DFT results

Ba2LaPaAs4 (P2/m) by r2SCAN+rVV10 -> zz component of the La electric-field-gradient tensor in its principal axis system 4.76 ×10²¹ V/m², ηQ(La) 0.47, La quadrupolar coupling magnitude 23.7 MHz, highest ν_NQR(La) 4.96 MHz
C16H16CdN6O8 (P-1) by r2SCAN+rVV10 -> zz component of the Cd electric-field-gradient tensor in its principal axis system -11.2 ×10²¹ V/m², ηQ(Cd) 0.30
Rb2TlLaCl6 (#14) by r2SCAN+rVV10 -> zz component of the Rb electric-field-gradient tensor in its principal axis system 2.04 ×10²¹ V/m², ηQ(Rb) 0.99, Rb quadrupolar coupling magnitude 6.59 MHz, highest ν_NQR(Rb) 3.79 MHz, zz component of the Tl electric-field-gradient tensor in its principal axis system -3.99 ×10²¹ V/m², ηQ(Tl) 0.94
Na2AgPaCl8 (#10) by r2SCAN+rVV10 -> zz component of the Na electric-field-gradient tensor in its principal axis system 0.70 ×10²¹ V/m², ηQ(Na) 0.14, Na quadrupolar coupling magnitude 1.75 MHz, highest ν_NQR(Na) 0.879 MHz, zz component of the Ag electric-field-gradient tensor in its principal axis system -16.1 ×10²¹ V/m², ηQ(Ag) 0.22
Ba2ThZrS6 (#14) by r2SCAN+rVV10 -> zz component of the Ba electric-field-gradient tensor in its principal axis system -4.54 ×10²¹ V/m², ηQ(Ba) 0.37, Ba quadrupolar coupling magnitude 25.9 MHz, highest ν_NQR(Ba) 13.3 MHz, zz component of the Th electric-field-gradient tensor in its principal axis system 3.43 ×10²¹ V/m², ηQ(Th) 0.80
GdY2Mg3HgAl2 (#38) by r2SCAN -> zz component of the Al electric-field-gradient tensor in its principal axis system -1.34 ×10²¹ V/m², ηQ(Al) 0.08, Al quadrupolar coupling magnitude 4.75 MHz, highest ν_NQR(Al) 1.42 MHz
Cs2TeO2F4 (#12) by r2SCAN -> zz component of the O electric-field-gradient tensor in its principal axis system 18.0 ×10²¹ V/m², ηQ(O) 0.00, O quadrupolar coupling magnitude 11.1 MHz, highest ν_NQR(O) 3.34 MHz, zz component of the F electric-field-gradient tensor in its principal axis system 14.2 ×10²¹ V/m², ηQ(F) 0.21
Y5In2Si (#55) by r2SCAN -> zz component of the In electric-field-gradient tensor in its principal axis system 10.8 ×10²¹ V/m², ηQ(In) 0.31, In quadrupolar coupling magnitude 202 MHz, highest ν_NQR(In) 33.4 MHz, zz component of the Si electric-field-gradient tensor in its principal axis system 4.28 ×10²¹ V/m², ηQ(Si) 0.46